rev-vdW-DF2 run on CH2CH2OH adsorbed on Ru(0001) precovered with 1.9 (Cp) per nm², 1.59 nm² cell finished: shortest bond from adsorbate C to surface Ru = 2.17 Å, shortest bond from adsorbate H to surface Ru = 2.01 Å, shortest bond from adsorbate O to surface Ru = 2.25 Å, longest C-H bond length within the adsorbate = 1.15 Å, C-C bond length within the adsorbate = 1.52 Å, C-O bond length within the adsorbate = 1.46 Å